| formula | symmetry | case | functional | remark | result |
|---|---|---|---|---|---|
| aluminium arsenide (AlAs) | No. 216 | Mg substituting for Al at the Al core of a 90° Shockley partial, Burgers vector 1/6⟨112⟩, line along ⟨110⟩, glide plane (111), core structure: glide set, with the double-period reconstruction, one defect per 16.1 Å of line | HSE06 on r2SCAN geometries | not checked against measurements; includes the potential of a charged line, which depends on the cell | (+1/-1) transition level above the bulk valence band maximum for the defect at the dislocation core 1.39 eV |
| carborundum (SiC) | No. 186 | B_i at the Si-terminated core of the 90° Shockley partial of a basal-plane dislocation, 4H polytype, Burgers vector 1/3⟨1-100⟩, line along ⟨11-20⟩, glide plane (0001), core structure: glide set, with the single-period reconstruction, one defect per 12.3 Å of line | r²SCAN | not checked against measurements | (+1/0) transition level above the bulk valence band maximum for the defect at the dislocation core 1.19 eV; (0/-1) transition level above the bulk valence band maximum for the defect at the dislocation core 1.55 eV; charge transition level ε(+3/+2) in the bulk, relative to the VBM 0.56 eV; charge transition level ε(+2/+1) in the bulk, relative to the VBM 1.12 eV; charge transition level ε(+1/-1) in the bulk, relative to the VBM 2.16 eV |
| GaAs | F-43m | Ni on Ga's site at the As core of the perfect 60° dislocation, Burgers vector 1/2⟨110⟩, line along ⟨110⟩, glide plane (111), core structure: glide set, with a 5/7 ring and a single period, one defect per 16.0 Å of line | r²SCAN | not checked against measurements; includes the potential of a charged line, which depends on the cell; an electronic state is unsure | (+1/-1) transition level above the bulk valence band maximum for the defect at the dislocation core 0.53 eV |
| cadmium(II) telluride (CdTe) | No. 216 | Cd-site Sn at the 30° Te-core Shockley partial, Burgers vector 1/6⟨112⟩, line along ⟨110⟩, glide plane (111), lowest core structure found, one defect per 18.5 Å of line | r²SCAN | not checked against measurements; includes the potential of a charged line, which depends on the cell | (+2/+1) transition level above the bulk valence band maximum for the defect at the dislocation core 0.75 eV; (+1/0) transition level above the bulk valence band maximum for the defect at the dislocation core 0.90 eV |
| germanium (Ge) | No. 227 | platinum replacing germanium at the Shockley partial of 30° character, Burgers vector 1/6⟨112⟩, line along ⟨110⟩, glide plane (111), core structure: glide set, with its core atoms paired along the line, one defect per 16.1 Å of line | r²SCAN | not checked against measurements | (0/-1) transition level above the bulk valence band maximum for the defect at the dislocation core 0.17 eV; charge transition level ε(+1/0) in the bulk, relative to the VBM 0.05 eV; charge transition level ε(0/-1) in the bulk, relative to the VBM 0.33 eV |